DFT results

r2SCAN meta-GGA predicts that a (210) slab of ordered Hf₀.₅Zr₀.₅O₂ (Pban, no. 50) has a surface energy of 1.6 J/m².
HSE06 hybrid DFT predicts that TlAuSe (Cmcm, no. 63) has a calculated band gap of 1.0 eV.
r2SCAN+rVV10 gives the (101) surface of Ag2ZnSiS4 (I-4) a surface energy of 0.6 J/m².
r2SCAN+rVV10 predicts that RbHgI₃ (Pnma, no. 62) has a density of 5.53 g/cm³, an energy above competing phases of 10 meV/atom and a cohesive energy of 2.08 eV/atom.
r2SCAN meta-GGA gives FePtSi (Pnma, no. 62) a bulk modulus of 162 GPa.
r2SCAN meta-GGA predicts that SrRu₂Si₂ (I4/mmm, no. 139) has a shear modulus of 68 GPa and a Young's modulus of 158 GPa.
r2SCAN+U gives Li₃Zn₁₄Ni₁₃Si₂O₃₂ (C2/m, no. 12) a density of 6.35 g/cm³ and an energy above competing phases of 128 meV/atom.
r2SCAN+U predicts that Li₄Mg₂Mn₂Sc₃AlO₁₂ (C2, no. 5) has an energy of formation of -3.0 eV per atom.
r2SCAN meta-GGA gives Ca₉ReO₉ (P4/nmm, no. 129) a net moment of 0.0 μB per atom.
r2SCAN meta-GGA gives Al₇C₃N₃ (P6₃mc, no. 186) an energy of formation of -0.8 eV per atom.
r2SCAN+rVV10 gives BaLaHfTaO4N2 (Cmc21) a shear modulus of 67 GPa and a Young's modulus of 174 GPa.
r2SCAN+U predicts that CeGaO₃ (cerium gallate) (Pnma, no. 62) (remark: the magnetic order is undecided) has a net moment of 0.2 μB per atom.
r2SCAN meta-GGA gives KPt₂Zn₄ (P4/mmm, no. 123) a volume of 21 Å³ per atom.
r2SCAN meta-GGA predicts that Ti₃N₄ (titanium(IV) nitride) (Pm3̄m, no. 221) has a volume of 10 Å³ per atom.
r2SCAN+rVV10 gives Ba₂HfS₅ (P2, no. 3) a mean surface energy of the equilibrium shape of 0.36 J/m², a share of the equilibrium shape on its main form of face of 60 % and a flatness of the equilibrium shape of 2.53.
HSE06 hybrid DFT predicts that Ir4Si3As2Te3 (C2) has a bulk modulus in HSE06 of 158 GPa, a shear modulus in HSE06 of 101 GPa and a Young's modulus in HSE06 of 250 GPa.
r2SCAN+rVV10 predicts that a (100) slab of YHf₂O₅Cl (P2₁/c, no. 14) has a surface energy of 0.2 J/m².
r2SCAN+U gives SnWO4 (Pnna) a density of 7.37 g/cm³.
r2SCAN meta-GGA predicts that a (112̄0) slab of IrCuGa₃ (P3m1, no. 156) has a work function of 4.8 eV.
r2SCAN meta-GGA gives Cs6K6Ge8Ta6Si4O45 (P3) a volume of 16 Å³ per atom.
r2SCAN meta-GGA predicts that Ba₁₈BiV₁₁O₄₈ (Cm, no. 8) has a volume of 16 Å³ per atom.
r2SCAN meta-GGA gives the (001) surface of Yb4ZrN4 (P2/m) a surface energy of 1.6 J/m².
r2SCAN meta-GGA gives CuTa₂O₆ (copper(II) tantalate) (Immm, no. 71) an energy of formation of -2.6 eV per atom.
r2SCAN+U predicts that Ca₅V₃O₁₃ (P1̄, no. 2) has a largest atomic moment of 0.87 μB, a magnetisation of 0.00 T and a lead of parallel spins over the best other order of -5.8 meV per magnetic atom.
r2SCAN+U predicts that GaCrO₄ (Cmcm, no. 63) has an energy of formation of -1.8 eV per atom.
r2SCAN meta-GGA predicts that Ga7TcSi8O28 (P1) (remark: the magnetic order is undecided) has a largest atomic moment of 1.09 μB.
r2SCAN meta-GGA gives Nb₂GeB₃ (Cmcm, no. 63) a volume of 11 Å³ per atom.
r2SCAN meta-GGA predicts that KBiO₂ (C2/c, no. 15) has a density of 6.09 g/cm³, an energy above competing phases of -42 meV/atom and a cohesive energy of 3.70 eV/atom.
r2SCAN meta-GGA gives YB₂C₂ (P4/mbm, no. 127) (rich: C) a surface energy of the lowest termination of the easiest face where C is richest of 1.44 J/m².
the study of a defect (r2SCAN+rVV10, against HSE06's band edges) gives B on C's site in Co4GeC13O13 (P-1) a defect's formation energy in mid-gap, under the growth that favours it of 2.45 eV.
HSE06+D3 predicts that Cd(OH)Cl (P-3m1) has a density of 4.48 g/cm³ and an energy above competing phases of 84 meV/atom.
r2SCAN+U predicts that Mg₂V₂O₇ (magnesium pyrovanadate) (C2/m, no. 12) has a bulk modulus of 115 GPa.